Computed values

1. zinc-blende Si₀.₅Ge₀.₅: DFT-PBEsol atomic volume 21.2 A^3/atom
2. ZnSiN₂ in P3m1, no. 156, +0.8% [11̄00] uniaxial strain: DFT-PBEsol lattice parameter a 3.060 Å, c-axis length 5.204 Å, calculated density 4.806 g/cc, average nearest-neighbour interatomic distance 1.781 Å, minimum first-shell coordination distance d_min of Zn 1.938 Å, maximum first-shell bond length around zinc 2.084 Å